{"compound": "GaAl2P3", "space_group": "P3m1", "system": "-0.8% uniaxial strain along [0001]", "method": "HSE06+BSE", "refractive index n at 589 nm with electron-hole interaction": 3.270}